Computed values

SevenNet-l3i5 (machine-learned potential) predicts that In3 Li1 O2 (R-3m, rhombohedral) (remark: doubtful: it relaxed to a cell whose proportions differ from the given one's by over 8%) has a ΔH_f of -0.66 eV atom⁻¹.

PBEsol gives Ga2 In1 N2 Sb1 (Imm2, orthorhombic) (biaxial ε_∥ = +2%, (001) plane) an average volume per atom of 17.4 Å^3/atom.

PET-MAD-S 1.6 (machine-learned potential) predicts that C5 Ge1 Si4 (I-4, tetragonal) has a lowest optical phonon frequency at Γ (imaginary shown as negative) of 278.6 cm⁻¹.

PBEsol gives Cs1 In1 O6 Sn2 (P4/mmm, tetragonal) (remark: doubtful) an average DOS within approximately ±0.2 eV of the Fermi level of 0.056 states/eV per atom.